Pa1 Tc2 Zr1 (P21/m, #11) | r2SCAN, for the best-conducting or the mean polarisation (remark: above a zero of ε1 at 0.78 eV that is too damped to count) | lowest plasmon energy for the electric field along the most conductive direction or averaged over directions 12.84 eV
La2Y2O (P4/mmm) | r2SCAN, for the best-conducting or the mean polarisation (remark: above a zero of ε1 at 6.79 eV that is too damped to count) | lowest plasmon energy for the electric field along the most conductive direction or averaged over directions 9.17 eV
Ac3Pt7Cu2 (R-3m) | r2SCAN, for the best-conducting or the mean polarisation (remark: above a zero of ε1 at 0.53 eV that is too damped to count) | lowest plasmon energy for the electric field along the most conductive direction or averaged over directions 11.72 eV
Co3 Ga16 Y4 (P4/mmm, #123) | r2SCAN, for the best-conducting or the mean polarisation (remark: above a zero of ε1 at 0.50 eV that is too damped to count) | lowest plasmon energy for the electric field along the most conductive direction or averaged over directions 14.80 eV
V3Te (Pm-3n) | r2SCAN, for the best-conducting or the mean polarisation (remark: above a zero of ε1 at 0.65 eV that is too damped to count) | lowest plasmon energy for the electric field along the most conductive direction or averaged over directions 20.97 eV
N2 Si1 Ti3 (P63/mmc, #194), wavelength: 633, thickness: 10 | PBEsol, for the best-conducting or the mean polarisation (remark: above a zero of ε1 at 0.37 eV that is too damped to count) | lowest plasmon energy for the electric field along the most conductive direction or averaged over directions 15.68 eV
Mn1 Ni2 Te3 (P21/m, #11) | r2SCAN+rVV10, for the best-conducting or the mean polarisation (remark: above a zero of ε1 at 1.97 eV that is too damped to count) | lowest plasmon energy for the electric field along the most conductive direction or averaged over directions 17.18 eV
Dy6Ni2Sn (Immm) | r2SCAN, for the best-conducting or the mean polarisation (remark: above a zero of ε1 at 0.95 eV that is too damped to count) | lowest plasmon energy for the electric field along the most conductive direction or averaged over directions 13.25 eV
Ba4 I3 S1 (P2/c, #13) | r2SCAN+rVV10, for the best-conducting or the mean polarisation | lowest plasmon energy for the electric field along the most conductive direction or averaged over directions 2.35 eV
C1 Nb1 Ta3 (C2/m, #12) | r2SCAN, for the best-conducting or the mean polarisation (remark: above a zero of ε1 at 2.94 eV that is too damped to count) | lowest plasmon energy for the electric field along the most conductive direction or averaged over directions 22.02 eV
C2 Ho1 Ta1 (R-3m, #166) | r2SCAN, for the best-conducting or the mean polarisation (remark: above a zero of ε1 at 0.61 eV that is too damped to count) | lowest plasmon energy for the electric field along the most conductive direction or averaged over directions 20.46 eV
B1 Fe1 Si1 (C2/m, #12) | r2SCAN, for the best-conducting or the mean polarisation (remark: above a zero of ε1 at 0.59 eV that is too damped to count) | lowest plasmon energy for the electric field along the most conductive direction or averaged over directions 23.15 eV